Computed values

Task: estimate the DFT-r2SCAN result for BaAuO2 in C2/m (remark: no self-trapped carrier was found).
Answer: hole self-trapping energy 0.00 eV

Q: What does r2SCAN+rVV10 give for BaZnOS in Cmcm, #63 (remark: no self-trapped carrier was found)?
A: The hole self-trapping energy is 0.00 eV.

Task: estimate the DFT-r2SCAN result for SrCu₂SiS₄ in P3₁21, #152 (remark: no self-trapped carrier was found).
Answer: hole self-trapping energy 0.00 eV

Task: estimate the DFT-r2SCAN result for HgCd₂O₃ in R-3m, #166 (remark: no self-trapped carrier was found).
Answer: hole self-trapping energy 0.00 eV

Task: estimate the DFT-r2SCAN result for Ge₃Te₂Se in P-3m1, #164 (remark: no self-trapped carrier was found).
Answer: hole self-trapping energy 0.00 eV

Q: What does DFT-r2SCAN give for GaAlSb₂ in R3m, #160 (remark: no self-trapped carrier was found)?
A: The hole self-trapping energy is 0.00 eV.

Q: What does DFT-r2SCAN give for Ti₃SnO₈ in Cmmm, #65?
A: The hole self-trapping energy is 0.202 eV and the depth of the self-trapped hole's level is 1.05 eV.

Q: What does DFT-r2SCAN give for AgMg₂InTe₄ in I-42m, #121 (remark: no self-trapped carrier was found)?
A: The hole self-trapping energy is 0.00 eV.

Q: What does r2SCAN+rVV10 give for RbY₂CuS₄ in Cmcm, #63 (remark: no self-trapped carrier was found)?
A: The hole self-trapping energy is 0.00 eV.

Q: What does DFT-r2SCAN give for Ga₂SiTe in I-42d, #122 (remark: no self-trapped carrier was found)?
A: The hole self-trapping energy is 0.00 eV.

Q: What does DFT-r2SCAN give for HgCd₂S₃ in Cc, #9 (remark: no self-trapped carrier was found)?
A: The hole self-trapping energy is 0.00 eV.

Q: What does DFT-r2SCAN give for La2MgTiO6 in P21/c?
A: The hole self-trapping energy is 0.385 eV and the depth of the self-trapped hole's level is 1.39 eV.

Task: estimate the r2SCAN+rVV10 result for MgGa2SiN4 in Pmn21.
Answer: hole self-trapping energy 0.12 eV and depth of the self-trapped hole's level 0.69 eV

Task: estimate the DFT-r2SCAN result for K₂Mg₂O₃ in P2₁/c, #14.
Answer: hole self-trapping energy 0.733 eV and depth of the self-trapped hole's level 1.67 eV

Q: What does DFT-r2SCAN give for Ga₂SiS in I-42d, #122 (remark: no self-trapped carrier was found)?
A: The hole self-trapping energy is 0.00 eV.

Q: What does DFT-r2SCAN give for SmAsTe in Pnma, #62 (remark: no self-trapped carrier was found)?
A: The hole self-trapping energy is 0.00 eV.

Task: estimate the r2SCAN+rVV10 result for wurtzite MgTe in P63mc (remark: no self-trapped carrier was found).
Answer: hole self-trapping energy 0.00 eV

Q: What does DFT-r2SCAN give for Zr3TiO8 in P-1?
A: The hole self-trapping energy is 0.44 eV, the depth of the self-trapped hole's level is 1.47 eV and the depth of the level of a hole self-trapped on O is 1.47 eV.

Task: estimate the r2SCAN+rVV10 result for AgAlTeS in Cc (remark: no self-trapped carrier was found).
Answer: hole self-trapping energy 0.00 eV

Q: What does r2SCAN+rVV10 give for Ti₄SnO₁₀ in P4₂/mnm, #136?
A: The hole self-trapping energy is 0.09 eV and the depth of the self-trapped hole's level is 0.54 eV.

Q: What does DFT-r2SCAN give for NaNd(CO₃)₂ in Pmc2₁, #26?
A: The hole self-trapping energy is 1.13 eV and the depth of the self-trapped hole's level is 2.81 eV.

Q: What does DFT-r2SCAN give for GaAl₂P₃ in Cc, #9 (remark: no self-trapped carrier was found)?
A: The hole self-trapping energy is 0.00 eV.

Task: estimate the DFT-r2SCAN result for K2ZnGeH(SH)S3 in P-1.
Answer: hole self-trapping energy 0.39 eV and depth of the self-trapped hole's level 1.63 eV

Q: What does r2SCAN+rVV10 give for MgZn₄S₅ in I-4, #82 (remark: no self-trapped carrier was found)?
A: The hole self-trapping energy is 0.00 eV.